Relaxed structures from a DFT study of randomly placed Nb atoms on Al sites in NiAl (Pm-3m); 11.8 per 100 lattice sites, or 24% of the Al sites, begun with parallel moments

They can include metastable forms, forms that only their symmetry keeps from distorting, and reference structures, such as a clean host or a free molecule. Many lattices were held, and may come from another functional. Learned potentials proposed many of the starting structures, and made any amorphous part.

A periodic cell (81 Al, 25 Nb and 106 Ni atoms), relaxed in PBEsol with the lattice free:
212
Lattice="0.0273 -11.6739 5.8364 2.9431 -5.8384 -11.6618 14.5781 2.8766 2.9026" pbc="T T T"
Al 4.506 -7.218 -10.205
Ni 5.956 -8.803 -8.849
Ni 3.114 -8.735 -8.847
Ni 2.951 -5.848 -8.773
Ni 5.946 -5.776 -8.825
Ni 8.813 -5.795 -8.822
Ni 11.674 -5.773 -8.803
Al 7.332 -10.257 -7.373
Al 4.501 -10.239 -7.405
Al 7.408 -7.317 -7.407
Al 10.222 -7.307 -7.368
Al 13.038 -7.258 -7.399
Al 10.241 -4.353 -7.397
Al 7.368 -4.34 -7.423
Al 4.447 -13.165 -7.291
Nb 4.517 -7.301 -7.345
Al 4.344 -4.334 -7.327
Al 13.048 -4.348 -7.282
Al 16.04 -4.395 -7.245
Ni 5.974 -5.735 -6.117
Ni 5.928 -2.915 -6.102
Ni 11.806 -11.81 -5.96
Ni 3.036 -8.781 -5.983
Ni 14.309 -8.705 -6.043
Ni 2.937 -6.064 -6.024
Ni 8.826 -5.793 -6.027
Ni 8.796 -2.975 -6.006
Ni 5.909 -11.664 -5.867
Ni 8.687 -11.685 -5.858
Ni 3.177 -11.589 -5.906
Ni 5.978 -8.782 -5.924
Ni 8.808 -8.746 -5.884
Ni 11.647 -8.712 -5.919
Ni 11.6 -5.808 -5.881
Ni 14.387 -5.824 -5.922
Ni 3.053 -14.644 -5.829
Ni 5.89 -14.584 -5.829
Ni 11.59 -3.01 -5.806
Ni 14.533 -3.003 -5.803
Ni 3.013 -17.453 -5.743
Nb 16.002 -7.412 -4.456
Al 13.039 -7.271 -4.454
Al 15.989 -4.549 -4.482
Al 7.354 -15.982 -4.385
Al 13.198 -13.193 -4.427
Al 4.427 -13.088 -4.406
Al 7.302 -13.106 -4.392
Nb 10.273 -13.083 -4.421
Al 10.313 -10.201 -4.4
Nb 16.017 -10.194 -4.41
Nb 4.451 -10.112 -4.383
Al 7.369 -10.149 -4.39
Al 10.197 -7.271 -4.425
Nb 7.289 -7.136 -4.422
Al 10.148 -4.449 -4.351
Al 13.043 -4.417 -4.375
Nb 4.419 -4.35 -4.387
Al 4.452 -16.008 -4.343
Nb 13.211 -10.225 -4.329
Al 4.425 -7.201 -4.314
Nb 1.644 -4.388 -4.275
Nb 7.291 -4.358 -4.343
Nb 7.15 -1.634 -4.277
Nb 10.125 -1.565 -4.324
Al 13.095 -1.522 -4.327
Nb 16.052 -1.53 -4.346
Ni 5.901 -14.557 -2.963
Ni 2.924 -14.539 -2.987
Ni 8.808 -14.544 -2.973
Ni 8.754 -11.637 -2.98
Ni 14.512 -3.059 -2.97
Ni 11.724 -14.582 -2.944
Ni 14.546 -14.613 -2.853
Ni 2.921 -11.565 -2.948
Ni 5.927 -11.62 -2.927
Ni 8.831 -8.708 -2.95
Ni 11.67 -8.633 -2.9
Ni 11.627 -5.852 -2.897
Ni 14.412 -5.874 -2.93
Ni 11.64 -3.026 -2.854
Ni 14.461 -11.916 -2.78
Ni 11.797 -11.828 -2.822
Ni 2.918 -8.776 -2.805
Ni 5.923 -8.688 -2.844
Ni 14.334 -8.525 -2.786
Ni 8.86 -5.903 -2.757
Ni 2.758 -2.665 -2.8
Ni 2.783 -6.102 -2.689
Ni 8.86 -3.086 -2.651
Ni 5.993 -5.911 -2.617
Ni 6.114 -3.196 -2.486
Nb 15.994 -10.173 -1.667
Nb 4.54 -1.419 -1.555
Al 10.241 -13.155 -1.468
Nb 4.4 -13.087 -1.501
Al 7.386 -13.076 -1.485
Nb 10.28 -10.252 -1.488
Al 1.419 -10.224 -1.469
Al 7.361 -10.194 -1.454
Al 16.055 -7.294 -1.521
Nb 4.262 -4.46 -1.54
Nb 16.081 -4.482 -1.538
Al 16.076 -13.181 -1.447
Al 4.426 -10.199 -1.444
Al 13.131 -10.227 -1.427
Al 1.377 -7.43 -1.387
Al 4.413 -7.384 -1.384
Al 7.412 -7.379 -1.354
Al 10.252 -7.338 -1.378
Al 13.019 -7.237 -1.363
Al 1.426 -4.376 -1.391
Al 13.117 -4.412 -1.391
Al 7.409 -1.48 -1.413
Al 10.305 -1.51 -1.384
Al 13.225 -1.523 -1.411
Al 1.467 -1.31 -1.396
Al 13.096 -13.234 -1.33
Al 10.302 -4.471 -1.329
Al 7.473 -4.562 -1.23
Ni 2.787 -14.355 -0.098
Ni 8.811 -11.687 -0.001
Ni 11.677 -11.729 0.048
Ni 14.584 -11.743 -0.03
Ni 2.847 -11.638 -0.041
Ni 5.895 -11.617 -0.027
Ni 2.888 -8.829 0
Ni 5.899 -8.792 0.037
Ni 14.515 -8.696 -0.03
Ni 2.868 -5.989 0.016
Ni 5.851 -5.945 0.049
Ni 14.511 -5.892 0.03
Ni 5.891 -3.069 0.049
Ni 2.927 -2.836 -0.046
Ni 8.84 0.001 -0.006
Ni 11.743 -0.025 0.015
Ni 14.614 0.036 0.038
Ni 2.992 0.058 0.034
Ni 8.834 -8.813 0.077
Ni 11.682 -8.803 0.076
Ni 8.884 -5.972 0.134
Ni 11.677 -5.877 0.128
Ni 14.591 -3.051 0.095
Ni 8.865 -2.984 0.086
Ni 11.719 -2.972 0.088
Ni 5.773 0.077 0.122
Al 15.979 -10.183 1.316
Al 1.426 -13.059 1.446
Al 4.33 -13.148 1.401
Al 4.326 -10.206 1.37
Al 4.375 -7.37 1.425
Al 4.368 -4.459 1.375
Al 1.529 -4.391 1.397
Al 4.413 -1.495 1.413
Nb 7.32 -1.469 1.419
Al 10.192 1.489 1.402
Al 7.396 -10.283 1.454
Al 10.277 -10.273 1.507
Al 13.158 -10.27 1.455
Al 1.456 -10.233 1.452
Al 1.5 -7.419 1.48
Al 7.331 -7.379 1.485
Al 10.277 -7.399 1.513
Al 13.131 -7.336 1.496
Al 7.338 -4.496 1.472
Al 10.235 -4.459 1.505
Al 13.125 -4.436 1.545
Al 10.259 -1.459 1.478
Nb 13.118 1.505 1.529
Nb 13.164 -1.503 1.621
Ni 5.724 -11.533 2.702
Ni 5.812 -8.805 2.839
Ni 0.207 -5.908 2.821
Ni 2.957 -5.915 2.835
Ni 5.811 -5.929 2.847
Ni 5.85 -3.021 2.827
Ni 11.731 -11.729 2.945
Ni 14.602 -11.663 2.912
Ni 2.907 -11.613 2.906
Ni 2.936 -8.8 2.895
Ni 8.791 -8.826 2.927
Ni 11.756 -8.807 2.919
Ni 14.56 -8.766 2.893
Ni 8.795 -5.959 2.893
Ni 11.714 -5.924 2.933
Ni 8.748 -2.993 2.866
Ni 11.562 -3.045 2.937
Ni 8.936 -11.662 3.031
Ni 14.556 -5.935 2.968
Ni 14.677 -3.118 3.003
Ni 14.703 0.146 2.996
Ni 11.51 0.159 2.972
Nb 7.253 -10.301 4.348
Al 7.268 -7.37 4.323
Al 10.253 -7.402 4.311
Al 4.377 -7.332 4.337
Al 10.197 -4.487 4.342
Al 13.174 -10.252 4.379
Al 1.499 -10.199 4.388
Al 4.373 -10.195 4.354
Al 10.306 -10.233 4.385
Al 13.157 -7.356 4.375
Nb 7.308 -4.467 4.358
Al 13.092 -4.412 4.42
Nb 13.114 -1.491 4.364
Ni 11.662 -5.983 5.717
Ni 8.787 -8.77 5.757
Ni 11.741 -8.781 5.788
Ni 5.806 -8.748 5.835
Ni 14.586 -8.728 5.836
Ni 14.615 -5.931 5.811
Al 7.346 -10.165 7.254
Al 13.117 -7.269 7.337

A periodic cell (81 Al, 25 Nb and 106 Ni atoms), relaxed in PBEsol with the lattice free:
212
Lattice="-2.8946 5.8092 -11.6211 2.9766 -11.728 -5.8854 -14.5407 -2.8645 0.0369" pbc="T T T"
Nb -4.334 -4.431 -16.171
Al -7.131 -4.44 -16.097
Al -7.194 -7.537 -15.991
Al -10.123 -7.354 -16.028
Al -4.189 -7.399 -16.004
Al -13.093 -7.232 -16.017
Al -1.397 -4.347 -16.004
Ni -11.366 -3.173 -14.88
Ni -8.582 -3.063 -14.802
Ni -8.489 -5.957 -14.712
Ni -11.64 -5.826 -14.718
Ni -5.794 -2.894 -14.656
Ni -8.696 -8.806 -14.57
Ni -11.636 -8.696 -14.575
Ni -5.743 -6 -14.614
Ni -2.834 -5.826 -14.598
Ni 0.063 -5.807 -14.581
Ni -2.866 -2.882 -14.587
Ni -14.499 -5.77 -14.522
Ni -14.559 -2.875 -14.426
Al -7.144 -7.416 -13.158
Al -4.301 -7.372 -13.18
Nb -1.403 -7.324 -13.18
Nb -4.353 -4.392 -13.152
Al -13.051 -10.141 -13.126
Al -10.175 -10.148 -13.104
Al -13.045 -7.205 -13.093
Nb -10.101 -7.178 -13.106
Al -7.208 -4.457 -13.124
Nb -10.003 -4.414 -13.126
Al -1.417 -4.358 -13.137
Nb -10.314 -1.63 -13.134
Nb -7.342 -1.547 -13.082
Al -4.356 -1.463 -13.108
Al -1.437 -1.495 -13.075
Al -7.235 1.425 -13.059
Al -4.355 1.389 -13.054
Nb -12.944 -4.283 -13.021
Al -16.007 -1.462 -12.968
Al -10.088 1.403 -13.001
Al -13.121 -1.462 -12.91
Ni -2.88 -8.768 -11.782
Ni -5.679 -8.852 -11.733
Ni -8.569 -8.819 -11.693
Ni -11.625 -8.699 -11.655
Ni -0.006 -8.742 -11.69
Ni -5.727 -5.941 -11.678
Ni -2.895 -5.855 -11.711
Ni 0.019 -5.837 -11.713
Ni -2.901 -2.919 -11.669
Ni -8.397 -6.059 -11.55
Ni -14.562 -5.82 -11.606
Ni -5.789 -2.932 -11.611
Ni -5.778 -0.051 -11.601
Ni -2.912 -0.058 -11.604
Ni -8.642 0.027 -11.561
Ni -5.783 2.829 -11.585
Ni -11.678 2.881 -11.555
Ni -2.912 2.864 -11.588
Ni -11.627 -5.883 -11.453
Ni -14.661 -2.91 -11.534
Ni -14.594 0.045 -11.507
Ni -11.702 0.155 -11.543
Ni -8.631 2.843 -11.517
Ni -14.674 3.021 -11.532
Ni -11.356 -3.165 -11.378
Ni -8.617 -2.948 -11.414
Al -1.482 -4.432 -10.254
Al -7.102 -10.351 -10.207
Nb -4.263 -10.336 -10.221
Nb -1.529 -10.255 -10.163
Al -10.103 -10.17 -10.238
Al -13.098 -10.125 -10.224
Al -7.058 -7.488 -10.212
Al -10.01 -7.412 -10.216
Al -4.254 -7.362 -10.232
Al -13.087 -7.293 -10.194
Al -1.433 -7.291 -10.247
Al -9.857 -4.68 -10.216
Al -7.116 -4.452 -10.189
Al -4.315 -4.416 -10.217
Al -4.317 -1.498 -10.171
Al -10.103 -1.378 -10.206
Al -4.324 1.41 -10.164
Al -1.497 1.475 -10.166
Al -4.352 4.385 -10.182
Nb -12.966 -1.508 -10.05
Al -1.491 -1.502 -10.131
Al -7.195 -1.443 -10.137
Al -10.164 1.448 -10.134
Al -7.205 1.388 -10.13
Al -13.183 1.53 -10.11
Al -16.068 1.552 -10.128
Nb -13.142 -4.38 -9.95
Ni -11.151 -3.231 -8.957
Ni -8.536 -8.868 -8.763
Ni -11.557 -8.76 -8.823
Ni 0.027 -8.638 -8.763
Ni -8.466 -6.061 -8.768
Ni -11.412 -5.959 -8.792
Ni -5.721 -5.91 -8.788
Ni -2.896 -5.857 -8.787
Ni 0.008 -5.848 -8.818
Ni -0.103 -3.131 -8.757
Ni -8.576 -2.953 -8.766
Ni -5.748 -2.959 -8.767
Ni -8.616 -11.649 -8.719
Ni -11.682 -11.505 -8.738
Ni -5.652 -8.793 -8.702
Ni -2.899 -2.997 -8.728
Ni -8.727 0.014 -8.687
Ni -5.699 -0.034 -8.716
Ni -2.885 -0.003 -8.68
Ni -14.638 0.114 -8.711
Ni -11.656 0.172 -8.7
Ni -8.647 2.822 -8.7
Ni -5.781 2.826 -8.73
Ni -2.949 2.931 -8.749
Ni -2.766 -8.564 -8.622
Ni -14.753 -2.68 -8.647
Al -13.001 -7.336 -7.438
Al -7.174 -4.451 -7.364
Nb -10.36 -1.62 -7.355
Al -7.192 -1.458 -7.38
Al -10.198 -13.053 -7.274
Nb -4.089 -10.357 -7.321
Al -7.063 -10.315 -7.313
Nb -10.099 -10.189 -7.288
Al -1.315 -10.179 -7.334
Al -13.056 -10.114 -7.295
Al 1.504 -10.141 -7.334
Al -10.043 -7.396 -7.349
Al -7.089 -7.436 -7.322
Al -4.304 -7.26 -7.296
Al -1.364 -7.197 -7.272
Al -9.983 -4.549 -7.315
Al -1.482 -4.452 -7.304
Al -4.343 -4.419 -7.32
Nb -12.892 -4.183 -7.296
Al -4.298 -1.511 -7.29
Al -7.201 1.393 -7.265
Nb -1.324 -1.505 -7.219
Al -13.238 -1.236 -7.234
Al -10.157 1.44 -7.234
Al -4.358 1.425 -7.235
Al -1.544 1.564 -7.221
Ni -11.584 -6.056 -6.059
Ni -8.528 -6.06 -6.054
Ni -8.553 -2.877 -6.117
Ni 0.209 -3.164 -6.046
Ni -5.647 -11.863 -5.87
Ni -8.673 -11.682 -5.857
Ni 0.24 -11.606 -5.866
Ni 2.932 -11.62 -5.866
Ni -8.58 -8.815 -5.862
Ni -5.634 -8.789 -5.909
Ni -2.819 -8.585 -5.875
Ni -5.788 -5.837 -5.882
Ni 0.096 -5.814 -5.879
Ni -5.823 -3.002 -5.897
Ni -5.772 -0.171 -5.858
Ni -8.701 -0.088 -5.932
Ni -11.639 -11.559 -5.815
Ni -11.597 -8.714 -5.837
Ni 0.073 -8.649 -5.846
Ni -2.907 -5.801 -5.827
Ni -2.976 -2.989 -5.844
Ni -2.895 0.019 -5.799
Ni -11.673 0.125 -5.757
Ni -14.651 0.193 -5.759
Ni -2.941 -11.957 -5.67
Ni -14.633 -2.621 -5.689
Ni -12.01 -2.456 -5.608
Al -7.076 -10.367 -4.537
Nb -13.069 -4.384 -4.454
Nb -10.276 -4.355 -4.485
Al -10.216 -10.134 -4.376
Al -7.139 -7.307 -4.41
Al -4.324 -7.239 -4.418
Al -1.396 -7.227 -4.388
Al 1.491 -7.233 -4.372
Nb -7.53 -4.461 -4.36
Al -4.411 -4.393 -4.391
Nb -1.371 -4.313 -4.416
Nb -10.131 -1.588 -4.362
Al -7.295 -1.632 -4.444
Al -4.301 -1.529 -4.385
Al -1.407 -1.443 -4.375
Al -12.964 -7.26 -4.339
Al -1.55 1.597 -4.337
Nb -10.014 -7.155 -4.245
Al -13.245 -1.163 -4.205
Ni -5.919 -0.335 -3.065
Ni -5.766 -5.785 -2.924
Ni -2.889 -5.818 -2.939
Ni 0.021 -5.808 -2.893
Ni -5.796 -2.979 -2.913
Ni -2.948 -2.994 -2.894
Ni -14.598 -2.745 -2.871
Ni -11.836 -2.731 -2.86
Ni -2.819 0.092 -2.922
Ni 0.076 -3.016 -2.824
Ni -8.652 -0.202 -2.808
Ni -11.706 -5.797 -2.678
Ni -8.773 -2.96 -2.658
Ni -8.949 -5.602 -2.526
Nb -1.428 -1.477 -1.482
Al -13.151 -4.262 -1.392
Al -7.238 -1.597 -1.389
Al -10.239 -1.429 -1.374
Nb -4.393 -1.362 -1.401
Al -10.398 -4.212 -1.339

A periodic cell (81 Al, 25 Nb and 106 Ni atoms), relaxed in PBEsol with the lattice free:
212
Lattice="-0.0003 -5.9498 11.5467 -8.6717 8.9669 5.7938 -11.5209 -8.9298 -2.8888" pbc="T T T"
Al -10.117 -7.526 -1.461
Ni -11.608 -8.979 -0.01
Ni -11.679 -6.216 -0.005
Ni -8.55 -6.156 -0.015
Ni -5.822 -2.998 -0.033
Ni -8.632 -2.808 0.01
Ni -14.467 -5.742 0.109
Al -13.175 -7.589 1.387
Al -10.124 -7.526 1.371
Al -7.251 -4.449 1.388
Al -4.382 -1.565 1.434
Al -7.143 -1.457 1.437
Al -10.034 -1.368 1.445
Nb -1.689 1.389 1.381
Nb -10.083 -4.517 1.456
Al -4.418 -4.437 1.451
Al -15.935 -4.273 1.476
Al -12.915 -4.259 1.454
Al -1.499 -1.537 1.469
Al -12.994 -1.339 1.458
Nb -4.305 1.478 1.478
Ni -11.781 -6.069 2.546
Ni -8.491 -6.217 2.646
Ni -14.419 -5.712 2.719
Ni -11.641 -8.962 2.78
Ni -8.623 -8.896 2.83
Ni -5.824 -6.013 2.843
Ni -8.611 -2.762 2.797
Ni -11.519 -2.722 2.847
Ni -11.606 -11.771 2.923
Ni -2.944 -3.063 2.888
Ni -5.854 -3.005 2.905
Ni -14.384 -2.88 2.897
Ni -17.29 0.029 2.856
Ni -14.45 0.017 2.901
Ni -8.513 0.006 2.898
Ni -11.498 0.063 2.885
Ni -8.57 2.821 2.865
Ni -17.366 -2.827 2.956
Ni -3.009 -0.264 2.979
Ni -5.707 -0.185 3.025
Ni -5.749 3.187 2.961
Nb -10.139 -4.49 4.207
Al -13.008 -10.366 4.327
Al -10.121 -10.288 4.322
Nb -13.002 -7.344 4.347
Nb -10.209 -7.313 4.274
Nb -7.412 -4.557 4.276
Al -4.435 -4.511 4.347
Al -12.923 -4.39 4.307
Al -1.473 -1.608 4.29
Al -12.954 -1.441 4.339
Al -10.047 -1.423 4.337
Al -15.875 1.454 4.317
Al -7.107 1.459 4.326
Al -4.341 1.49 4.299
Nb -12.979 1.567 4.3
Nb -10.103 4.432 4.346
Al -12.985 4.483 4.346
Al -7.234 -7.476 4.364
Nb -15.832 -4.384 4.362
Al -4.387 -1.686 4.39
Al -7.208 -1.506 4.396
Al -18.746 -1.373 4.378
Al -15.855 -1.446 4.355
Al -10.023 1.469 4.389
Nb -7.341 4.526 4.409
Ni -11.587 -11.767 5.709
Ni -2.932 -0.227 5.685
Ni -14.376 -0.037 5.744
Ni -5.694 2.973 5.746
Ni -8.735 -8.878 5.845
Ni -5.823 -5.974 5.829
Ni -5.835 -3.066 5.804
Ni -2.911 -3.043 5.792
Ni -14.39 -2.909 5.822
Ni -11.492 -2.889 5.798
Ni -8.654 -2.863 5.816
Ni -5.66 -0.05 5.77
Ni -17.278 0.005 5.779
Ni -11.57 0.007 5.789
Ni -8.576 0.051 5.824
Ni -14.459 3.057 5.763
Ni -11.608 5.982 5.811
Ni -14.325 -9.053 5.872
Ni -11.56 -8.953 5.863
Ni -17.312 -2.857 5.857
Ni -8.46 2.781 5.889
Ni -11.715 3.037 5.921
Ni -8.626 6.21 5.861
Ni -8.628 -6.093 5.95
Ni -11.633 -5.799 5.988
Ni -14.365 -5.702 5.962
Al -7.199 -7.502 7.246
Al -4.351 -7.459 7.193
Al -15.767 -7.446 7.199
Al -10.153 -7.402 7.245
Al -7.229 -4.476 7.238
Al -4.345 -4.476 7.249
Al -1.464 -4.454 7.21
Al -10.05 -4.43 7.204
Al -7.162 -1.467 7.221
Al -4.323 -1.546 7.239
Al -15.833 -1.411 7.222
Al -15.766 1.396 7.157
Al -13.015 1.49 7.243
Al -10.15 1.548 7.197
Al -6.997 1.498 7.247
Nb -4.078 1.477 7.187
Nb -10.027 4.467 7.194
Al -12.876 -10.421 7.289
Al -10.11 -10.428 7.296
Al -12.982 -7.399 7.255
Al -15.862 -4.332 7.329
Al -12.978 -4.286 7.308
Al -12.971 -1.454 7.262
Al -18.765 -1.414 7.253
Nb -10.049 -1.409 7.29
Al -7.168 4.516 7.294
Ni -11.538 -12.111 8.637
Ni -5.79 -9.004 8.636
Ni -14.338 -8.911 8.648
Ni -5.76 -6.005 8.643
Ni -2.929 -5.995 8.639
Ni -5.676 0.012 8.643
Ni -8.568 0.181 8.595
Ni -8.67 -12 8.67
Ni -8.735 -8.871 8.695
Ni -11.509 -8.782 8.707
Ni -17.137 -6.074 8.704
Ni -8.637 -5.951 8.671
Ni -14.413 -5.92 8.697
Ni -11.561 -5.87 8.694
Ni -11.473 -2.967 8.728
Ni -8.653 -3.044 8.696
Ni -5.783 -2.959 8.655
Ni -2.871 -2.962 8.67
Ni -14.463 -2.814 8.75
Ni -17.25 -2.705 8.716
Ni -14.4 0.023 8.697
Ni -11.621 0.039 8.699
Ni -8.535 2.936 8.655
Ni -11.683 3.066 8.68
Ni -8.619 6.042 8.709
Ni -5.653 3.001 8.781
Al -4.349 -7.566 10.002
Al -7.221 -7.486 10.024
Al -1.483 -4.504 10.038
Nb -10.132 1.543 10.048
Al -7.284 -10.413 10.118
Al -15.764 -7.487 10.092
Al -12.975 -7.367 10.119
Al -10.089 -7.354 10.114
Al -10.042 -4.477 10.115
Al -7.168 -4.465 10.084
Nb -18.74 -4.421 10.103
Al -15.912 -4.38 10.117
Nb -7.263 -1.419 10.09
Al -4.328 -1.431 10.076
Al -13.061 1.544 10.14
Al -10.108 4.485 10.107
Nb -10.115 -10.465 10.229
Nb -12.892 -10.349 10.196
Nb -4.337 -4.461 10.188
Nb -13.026 -4.398 10.16
Al -12.959 -1.459 10.15
Al -10.113 -1.456 10.161
Al -15.882 -1.306 10.152
Al -7.152 1.529 10.154
Nb -7.205 4.497 10.302
Ni -5.758 -6.19 11.381
Ni -2.961 -6.208 11.437
Ni -17.163 -6.067 11.489
Ni -8.521 -5.96 11.485
Ni -8.604 -2.987 11.549
Ni -14.522 -2.854 11.549
Ni -17.294 -2.729 11.521
Ni -5.758 -2.71 11.52
Ni -2.877 -2.744 11.476
Ni -11.596 0.033 11.545
Ni -11.611 3.068 11.539
Ni -14.408 -8.826 11.609
Ni -11.519 -8.645 11.626
Ni -14.478 -5.946 11.561
Ni -11.522 -5.891 11.554
Ni -11.432 -3.057 11.622
Ni -14.408 0.021 11.594
Ni -8.692 0.078 11.567
Ni -5.734 0.059 11.557
Ni -8.79 2.912 11.637
Nb -18.743 -4.454 12.801
Al -15.875 -7.413 13.042
Al -9.948 -4.543 12.961
Nb -6.927 -4.466 12.954
Al -15.874 -4.414 12.96
Al -13.028 -4.44 13.001
Al -10.033 -1.479 13.01
Al -15.947 -1.405 13.045
Al -7.236 -1.411 13.033
Al -4.311 -1.393 13.015
Al -10.219 1.5 12.961
Al -7.208 1.53 12.974
Nb -12.952 -1.544 13.054
Ni -11.348 -3.144 14.34
Ni -11.535 0.068 14.407
Ni -5.801 0.095 14.427
Ni -8.701 0.151 14.384
Ni -8.799 2.897 14.367
Ni -14.571 -2.907 14.469
Al -7.232 1.566 15.842
Al -10.125 1.471 15.879
Ni -8.721 3.003 17.277
